binary-encounter-Bethe (BEB) theory on G0W0 levels//ωB97X-D3(BJ) gives gaseous GaMe2Ph (name: dimethyl(phenyl)gallium) (remark: this method missed its lab check) a peak total electron-impact ionization cross section of 24.1 Å².
PBEsol on HSE06 geometries gives S on O's site next to Si on Hf's site in monoclinic HfO2 (P21/c) (charge +1, spin 1/2, on the O site with 4 Hf at a mean 2.20 Å, about C1 symmetry, nucleus: S with 1 Si at 2.18 Å, 1 O at 2.35 Å and 3 Hf at 2.57 to 2.76 Å, part of the defect and with the most spin) (remark: this charge is never the stable one; the sign means little, as η is near 1) a quadrupole coupling eQVzz/h of ³³S of -23.2 MHz.
HISS gives substitutional lanthanum on the silicon site in the vicinity of the polar-face 4H-SiC/SiO2 interface (3.0 Å into the amorphous SiO2 from interface 2, the C face, (000-1), of 4H-SiC against SiO2, at a site bonded to 1 C + 3 O, Fermi level at the VBM of 4H-SiC, against double hcp La and Si) (remark: one site in one model; includes a wider rearrangement of the stack; a hybrid's energy for a metal is a doubtful reference; not checked against measurements) a formation energy (charge -1) of 4.04 eV.
r²SCAN+rVV10//rev-vdW-DF2 predicts that N(CH3)2 ligand dissociation on Al/Ru-terminated RuAl(110) (Al(N(CH3)2)Cl* → AlCl* + N(CH3)2*) (remark: the same calculation in rev-vdW-DF2 missed its lab check; the slab's lower magnetic state isn't used) has an activation barrier from the adsorbed reactant of 0.46 eV.
LAK on r²SCAN geometries gives an O atom (bonded to 2 Ga and 1 Zn at 1.82 to 1.87 Å) in a-In–Ga–Zn–O with cation ratio In:Ga:Zn = 1:4:1 (quenched structure 5, no defects) (remark: such values missed their lab check; a learned potential made the glass) a quadrupole coupling C_Q of ¹⁷O of 5.15 MHz.
r²SCAN gives an O atom (bonded to 1 In, 1 Ga and 1 Zn; 3.04 Å from the defect) at an O vacancy with one H 4.2 Å away (charge -1; as H on metal; the missing O was bonded to 2 In, 1 Ga and 1 Zn; the metals nearest to the vacant site are In at 1.6 Å, In at 2.0 Å, Zn at 2.2 Å, Ga at 3.3 Å and Ga at 3.4 Å) in am-InGaZnO4 (remark: not checked against measurements; a learned potential made the glass; metals trap two of the electrons, and in HSE06 such forms are almost never as stable as charge +1; without the cell's charged background, about 0.2 eV higher per unit of positive charge; with the core hole its sign may differ) an initial-state O 1s binding-energy shift (relative to its element's mean in the defect-free film) of 0.22 eV and an initial-state O 1s binding-energy shift (relative to the same atom without the defect) of 0.15 eV.
r²SCAN gives a complex of a Zr-on-Y substitution and a Si-on-Y substitution (ZrY–SiY) in bixbyite yttrium sesquioxide (-2 charge state, on two yttrium sites, one coordinated by 6 O at 2.25 to 2.33 Å and the other by 6 O at 2.28 Å) a Bader charge of O (one atom 4.5 Å from the defect's centre) of -1.46 e, a Bader charge of O (one atom 4.8 Å from the defect's centre) of -1.46 e and a Bader charge of O (one atom 5.1 Å from the defect's centre) of -1.46 e.
LAK with a full core hole on r²SCAN geometries predicts that an O atom (neighbours Ga at 1.85 Å (which has 4 O), Ga at 1.93 Å (5 O), In at 2.17 Å (6 O)) in amorphous In-Ga-Zn oxide (In:Ga:Zn = 3:2:1) (defect-free, quenched sample 7, 1 eV broadening, energy scale calibrated to ZnO's measured peak) (remark: such values missed their lab check; a learned potential made the glass) has an onset of the O K-edge absorption (where the cross-section reaches 0.25 Mb) of 532.17 eV, a centroid of the O K-edge absorption (over 528 to 548 eV) of 538.60 eV, a peak energy of the O K-edge absorption (1st of 3 peaks) of 533.9 eV, a peak energy of the O K-edge absorption (2nd of 3 peaks) of 537.0 eV and a peak energy of the O K-edge absorption (3rd of 3 peaks) of 541.5 eV.
r²SCAN ΔSCF on r²SCAN+rVV10 geometries gives a surface O atom (bonded to H and Al, and to Hf of the adsorbate; donating an H bond to O; 0.1 Å above the adsorbate-free surface's top heavy atom) beside intact adsorbed Hf(NMe2)4 on AlN(10-10) with one OH adsorbed at each top-layer Al site and one H at each top-layer N site (adsorbate coverage of 1.08 per nm²) (remark: its lab check passed, but had no case like this; the surface is metastable, as it has a lower form; at best metastable, as a reacted form is lower) a core-level O 1s binding energy (from the vacuum level of the adsorbate-free surface, calibrated to one measured line) of 536.33 eV.
r²SCAN predicts that Mo grain-boundary diffusion in the (11-22)[1-100] symmetric tilt GB of HCP Ru (remark: this method missed its lab check) has a segregation energy from its most stable site in bulk Ru (negative if bound) of -0.15 eV.
RPBE//r²SCAN+rVV10 gives the reaction O-Fe(C5H5)* + O3 → O-Fe(C5H5O3)* (oxidant's insertion; following O-H* + FeCp2 → O-Fe(C5H5)* + CpH; the grafted Fe is bonded to one O and one OH of the surface) on α-cristobalite SiO2(101) with 4.9 single silanols per nm² (1.63 nm² cell) (remark: not checked against measurements) an adsorption energy before reaction (negative if bound) of -0.25 eV, a reaction energy (from the separated reactants to the product) of -0.36 eV and a reaction energy (from the separated reactants to the product, at the best site found) of -0.69 eV.
r²SCAN with a full core hole predicts that an O atom (neighbours Zn at 1.91 Å (which has 4 O), Zn at 1.96 Å (3 O), Zn at 2.00 Å (4 O), Zn at 2.14 Å (4 O); 2.91 Å from the defect) at an O vacancy (charge +2; the missing O was bonded to 3 Zn; nearest metals Zn at 1.8 Å, Zn at 1.9 Å, Ga at 3.0 Å, Ga at 3.1 Å and Ga at 3.2 Å) in amorphous oxide of Ga and Zn in the atomic ratio 1:2 (broadening of 1 eV, energy axis shifted so the ZnO peak matches experiment) (remark: not checked against measurements; a learned potential made the glass; includes a lasting rearrangement of the glass) has a peak cross-section of the O K-edge absorption (1st of 5 peaks) of 1.32 Mb, a peak cross-section of the O K-edge absorption (2nd of 5 peaks) of 0.61 Mb, a peak cross-section of the O K-edge absorption (3rd of 5 peaks) of 0.58 Mb, a peak cross-section of the O K-edge absorption (4th of 5 peaks) of 0.52 Mb and a peak cross-section of the O K-edge absorption (5th of 5 peaks) of 0.43 Mb.
harmonic transition-state theory on optB88-vdW//rev-vdW-DF2 gives the reaction AlFI* → AlI* + F* on Al-terminated Ni2Al3(10-11) (remark: the same calculation in rev-vdW-DF2 missed its lab check on barriers) a log10 of the forward rate constant in s⁻¹ (200 °C) of 8.3, a log10 of the forward rate constant in s⁻¹ (300 °C) of 9.0, a log10 of the forward rate constant in s⁻¹ (400 °C) of 9.5 and a log10 of the backward rate constant in s⁻¹ (300 °C, per site at unit coverages) of 7.2.
harmonic transition-state theory on rev-vdW-DF2 gives the reaction Si3H8* → SiH3SiH2SiH2* + H* on Si-terminated CoSi2(111) precovered with 4.0 (Cp) per nm² (1.49 nm² cell) (remark: this method missed its lab check on clean surfaces' barriers; the layer has a lower arrangement that the search missed) a log10 of the forward rate constant in s⁻¹ (200 °C) of -0.7, a log10 of the forward rate constant in s⁻¹ (300 °C) of 1.5, a log10 of the forward rate constant in s⁻¹ (400 °C) of 3.1 and a log10 of the reaction probability per collision from the gas (300 °C, if the layer doesn't block it) of -10.2.
harmonic transition-state theory on rev-vdW-DF2 gives the reaction Rh(cyclo[C(CHCH3)CHCHCHCH])(cod)* → Rh(cod)* + cyclo[C(CHCH3)CHCHCHCH]* on Rh(211) (cod: 1,5-cyclooctadiene) (remark: this method missed its lab check on barriers) a log10 of the backward rate constant in s⁻¹ (300 °C, per site at unit coverages) of 2.0.
HSE06 ΔSCF on r²SCAN+rVV10 geometries predicts that an N atom (bonded to 2 C and Sn; one of 2 alike) of intact adsorbed Sn(NMe2)4 on clean m-ZrO2(-111) (adsorbate coverage of 0.75 per nm²) (remark: not checked against measurements) has a core-level N 1s binding-energy shift (relative to N bonded to 2 C and Sn in gaseous Sn(NMe2)4) of -1.10 eV.